First-principles data

When BCl<sub>3</sub>(ads) → BCl<sub>2</sub>(ads) + Cl(ads) on the Mo(111) surface is calculated with r2SCAN+rVV10//rev-vdW-DF2 (remark: not checked against measurements), the reaction energy relative to isolated adsorbed species, without coadsorbate interactions is -0.54 eV.